the reaction Mo(CH2CHCH2)Cp(CO)2* → MoCp(CO)2* + CH2CHCH2* on Mo(110) precovered with 1.7 (Cp) per nm² (1.75 nm² cell) was studied in harmonic transition-state theory on optB88-vdW//rev-vdW-DF2 (remark: the same calculation in rev-vdW-DF2 missed its lab check on clean surfaces' barriers; an adsorbed state may be short-lived; no saddle, as the path falls straight to the products; may be too fast, as any rise to the separated fragments isn't counted), where its log10 of the forward rate constant in s⁻¹ (200 °C) equals 12.6, its log10 of the forward rate constant in s⁻¹ (300 °C) equals 12.7 and its log10 of the forward rate constant in s⁻¹ (400 °C) equals 12.7.
SiH3SiH dissociation into SiH3 and SiH on the Si-terminated (011) surface of MnP-type RhSi (lattice axes b < a < c) was studied in harmonic transition-state theory on rev-vdW-DF2 (remark: this method missed its lab check on barriers), where its log10 of the forward rate constant in s⁻¹ (200 °C) equals 6.8, its log10 of the forward rate constant in s⁻¹ (300 °C) equals 7.9, its log10 of the forward rate constant in s⁻¹ (400 °C) equals 8.6 and its log10 of the backward rate constant in s⁻¹ (300 °C, per site at unit coverages) equals 4.2.
Within harmonic transition-state theory on rev-vdW-DF2, the reaction SiClI* → SiCl* + I* on Si-terminated NbSi2(10-12) (remark: this method missed its lab check on barriers; the saddle has no imaginary mode on a rigid slab; the surface itself rearranges) is found to have a log10 of the forward rate constant in s⁻¹ (200 °C) of 12.6, a log10 of the forward rate constant in s⁻¹ (300 °C) of 12.5, a log10 of the forward rate constant in s⁻¹ (400 °C) of 12.5 and a log10 of the backward rate constant in s⁻¹ (300 °C, per site at unit coverages) of 4.2.
Within harmonic transition-state theory on optB88-vdW//rev-vdW-DF2, the surface step NH3* + I* → NH2* + HI* on the (111) face of iridium (remark: the same calculation in rev-vdW-DF2 missed its lab check on barriers; no saddle, and the path may rise further) is found to have a log10 of the forward rate constant in s⁻¹ (200 °C, per site at unit coverages) of -12.4, a log10 of the forward rate constant in s⁻¹ (300 °C, per site at unit coverages) of -7.7, a log10 of the forward rate constant in s⁻¹ (400 °C, per site at unit coverages) of -4.5 and a log10 of the backward rate constant in s⁻¹ (300 °C, per site at unit coverages) of 9.0.
Within harmonic transition-state theory on optB88-vdW//rev-vdW-DF2, the reaction AlCpI2* → AlI2* + (Cp)* on Al-terminated Al3Ti(110) (remark: the same calculation in rev-vdW-DF2 missed its lab check on barriers) is found to have a log10 of the forward rate constant in s⁻¹ (200 °C) of 8.3, a log10 of the forward rate constant in s⁻¹ (300 °C) of 9.1, a log10 of the forward rate constant in s⁻¹ (400 °C) of 9.7, a log10 of the backward rate constant in s⁻¹ (300 °C, per site at unit coverages) of 9.5 and a log10 of the reaction probability per collision from the gas (300 °C) of 0.0.
the dissociation of adsorbed CH3I into adsorbed CH3 and I on W(110) was studied in harmonic transition-state theory on optB88-vdW//rev-vdW-DF2 (remark: the same calculation in rev-vdW-DF2 missed its lab check on barriers), where its log10 of the forward rate constant in s⁻¹ (200 °C) equals 10.3, its log10 of the forward rate constant in s⁻¹ (300 °C) equals 10.8, its log10 of the forward rate constant in s⁻¹ (400 °C) equals 11.1, its log10 of the backward rate constant in s⁻¹ (300 °C, per site at unit coverages) equals -6.9 and its log10 of the reaction probability per collision from the gas (300 °C) equals 0.0.
Within harmonic transition-state theory on rev-vdW-DF2, Al(C2H5)2(CH3O)* → Al(C2H5)2* + CH3O* on Al-terminated Al3Ta(110) (remark: this method missed its lab check on barriers) is found to have a log10 of the forward rate constant in s⁻¹ (200 °C) of 8.2, a log10 of the forward rate constant in s⁻¹ (300 °C) of 9.0, a log10 of the forward rate constant in s⁻¹ (400 °C) of 9.6, a log10 of the backward rate constant in s⁻¹ (300 °C, per site at unit coverages) of 12.7 and a log10 of the reaction probability per collision from the gas (300 °C) of 0.0.
Within harmonic transition-state theory on optB88-vdW//rev-vdW-DF2, surface decomposition of CH3NC(CH3)NCH2* to CH3NC(CH3)NCH* + H* on the Al termination of RuAl(100) (remark: the same calculation in rev-vdW-DF2 missed its lab check on barriers) is found to have a log10 of the forward rate constant in s⁻¹ (200 °C) of -0.6, a log10 of the forward rate constant in s⁻¹ (300 °C) of 1.9, a log10 of the forward rate constant in s⁻¹ (400 °C) of 3.6, a log10 of the backward rate constant in s⁻¹ (300 °C, per site at unit coverages) of 8.7 and a log10 of the reaction probability per collision from the gas (300 °C) of 0.0.